Simulation summary

Ag1 Bi1 O1 Te1 in P4/nmm, no. 129, +2.25% [001]/[110] shear strain; PBEsol (remark: doubtful: the gap is so narrow that the bands may be crossed or inverted); calculated smallest valence-to-conduction band gap at the same k-point 0.424 eV
Br4 In1 Rb2 Tl1 in P2/m, no. 10, keeping the K2TlInBr4 lattice; HISS+SOC; calculated smallest valence-to-conduction band gap at the same k-point 3.545 eV